Simulation summary

| formula | space group | case | theory | remark | result |
|---|---|---|---|---|---|
| LaAu2ZnAl | - | (100) film, about 8 Å thick, with silicon in place of the outermost aluminum | HSE | - | theoretical VBM–CBM gap 0.00 eV |
| Ni2Zr3Ge4 | C2/m | - | HSEsol | - | average DOS within approximately ±0.2 eV of the Fermi level 0.350 states/eV per atom |
| (010)-oriented Pd5Ni4 surface | Immm | film thickness 8.0 Å | r²SCAN | - | surface energy γ 1.96 J m⁻² |
| GeScGaTe4 | I-4 | - | B3PW91 | doubtful: the cell and its end members may not have kept one structure | formation energy referenced to the I-4 phases of GeSc2Te4 and GeGa2Te4 14.82 meV atom⁻¹ |
| RuNiAl12 | Amm2 | neutral Ru interstitial, 28-atom cell | OFR2 | - | average DOS within approximately ±0.4 eV of the Fermi level 0.380 states/eV per atom |
| Zr3GeO8 | I-42m | Re substitutional on Ge (Re_Ge), 1 in every 4 substituted | LDA | doubtful: differences from other cells or methods may come from unequal k-meshes, smearings or other settings | maximum spin magnetic moment on a single atom 0.688 μB |
| ordered Cr2In0.5Al0.5C | P-6m2 | neutral Cr antisite on the In site (Cr_In), 32-atom supercell | HSE | - | average DOS within approximately ±0.4 eV of the Fermi level 0.218 states/eV per atom; spin polarization around the Fermi energy -4.18 %; total spin magnetic moment of the cell 33.67 μB; maximum spin magnetic moment on a single atom 3.849 μB |
| ordered Nb2CSi0.5Ge0.5 | P-6m2 | O substitutional on C (O_C), 1 in every 8 substituted | GGA-PBEsol | - | average DOS within approximately ±0.4 eV of the Fermi level 0.412 states/eV per atom |
| ilmenite-type ZnSnO3 | R-3 | Fe substituting for Sn, 1 in 8 | r²SCAN | - | total spin magnetic moment of the cell 4 μB; maximum spin magnetic moment on a single atom 3.414 μB |
| La2Ni3Pd4 | Fmmm | - | HSE12s | - | average DOS within approximately ±0.4 eV of the Fermi level 0.440 states/eV per atom |
| CeIrIn5 | P4/mmm | Mn substituting for Ir, 1 in 4 | vdW-DF-cx | doubtful: it includes the strain energy of another functional's geometry | substitutional energy 1.50 eV |
| lanthanum lutetium oxide | P63/mmc | - | GGA-PBEsol | - | elastic tensor component C13 89.78 GPa; elastic tensor component C33 198.2 GPa; elastic tensor component C44 65.65 GPa; νH 0.311; longitudinal sound velocity vl (polycrystalline) 5.378 km s⁻¹; aggregate shear-wave velocity VS 2.816 km s⁻¹ |
| double perovskite strontium aluminum tantalate | Fm-3m | Bi substitutional on Sr (Bi_Sr), 1 in every 8 substituted | evGW0@r2SCAN | - | theoretical maximum bandgap in the neighbourhood of the Fermi energy 2.836 eV; theoretical energy gap between occupied and unoccupied states 2.338 eV |
| Tl2PdClBr3 | Amm2 | - | PET-OMat-S (machine-learned potential) | - | ΔEf -0.85 eV per atom |
| Co8Ga | I4/mmm | - | r²SCAN | - | volume per atom 11.1 Å3/atom |
| (001)-oriented Sc8Ta surface | I4/mmm | film thickness 4.5 Å | GGA-PBEsol | - | surface energy γ 1.22 J m⁻² |